{"compound": "amorphous InGaZnO4", "system": "O atom (neighbours Ga at 1.89 Å (which has 4 O), Ga at 2.05 Å (5 O), In at 2.32 Å (5 O), In at 2.35 Å (5 O); 2.8 Å from the defect) at an O vacancy (charge 0; the missing O was bonded to 3 In and 1 Zn; nearest metals Zn at 1.6 Å, In at 1.6 Å, In at 2.3 Å, In at 2.5 Å and Ga at 3.6 Å)", "method": "LAK on r2SCAN geometries", "remark": "such values missed their lab check; a learned potential made the glass", "¹⁷O QCC (C_Q) [MHz]": 2.26, "electric field gradient asymmetry parameter": 0.71}